Computed values

We ran HISS+SOC on IrAgCu₂Al₄ (P3m1) and found that its density of states within about 0.2 eV of the Fermi level is 0.180 states/eV per atom.
When Sr₃Ti₂SnO₉ (P3̄m1) (-1.2% uniaxial strain along [11-20]) is calculated with SevenNet-l3i5 (machine-learned potential), the volume is 13 Å³ per atom.
When CoPS (Pmn21) is calculated with DFT-HSE06, the lowest optical phonon at the zone centre (negative if imaginary) is 204.9 cm⁻¹.
When MgCd₂Zn₃S₆ (P3m1) is calculated with DFT (LDA), the hole mass (harmonic mean over directions) is 0.511 m_e.
We ran DFT-PBEsol on ScAgS₂ (C2) and found that its transverse speed of sound in a polycrystal is 2.267 km/s and its elastic Debye temperature is 284.9 K.
When Sc₃GaO (Pm3̄m) is calculated with DFT-r2SCAN, the bulk modulus is 113 GPa.
We ran DFT-HSE06 on Ga₃Al₃P₂Sb₄ (P3m1) (+1.5% uniaxial strain along [11-20]) and found that its calculated smallest direct gap is 0.153 eV.
We ran PET-OMAD-S (machine-learned potential) on ScNi2P2 (P-3m1) and found that its shear modulus (Hill average) is 59.55 GPa, its Young's modulus (Hill average) is 155.9 GPa, its elastic constant C11 is 223.2 GPa, its elastic constant C12 is 99.53 GPa, its elastic constant C13 is 89.40 GPa and its elastic constant C33 is 219.0 GPa.
We ran TASK on SrMg₂H₆ (P3̄1m) and found that its calculated band gap is 5.0 eV.
We ran PET-OMat-S (machine-learned potential) on V₅Mo₂ (R3̄m) and found that its elastic constant C44 is 48.66 GPa, its Poisson's ratio (Hill average) is 0.427, its longitudinal speed of sound in a polycrystal is 5.552 km/s, its transverse speed of sound in a polycrystal is 1.979 km/s and its elastic Debye temperature is 277.4 K.
We ran MS-PBEl on Pb3CdSn2Te6 (Amm2) and found that its density of states within about 0.4 eV of the Fermi level is 0.139 states/eV per atom.
We ran DFT-r2SCAN on Föppl-structure LiO (+1.6% biaxial strain in the (10-10) plane, other dimensions held) and found that its mean distance to the nearest neighbour is 1.793 Å, its shortest distance from Li to its first shell of neighbours is 1.959 Å and its longest distance from Li to its first shell of neighbours is 2.152 Å.
We ran optB86b-vdW+SOC on La₂TeH₄ (R3̄m) (remark: doubtful) and found that its mean electron mass is 0.77 electron masses.
We ran MS2 on ZrCuAg₂ (I4/mmm) and found that its energy of formation is 0.0 eV per atom.
When Cu₃Al₂NiO₆ (C2/m) is calculated with DFT-PBEsol (remark: doubtful: it relaxed to a cell whose proportions differ from the given one's by over 8%), the net moment is 0.1 μB per atom.
When NaLiCo2O4 (R-3m) (1 + 1 superlattice) is calculated with PBEsol+U, the volume is 9 Å³ per atom.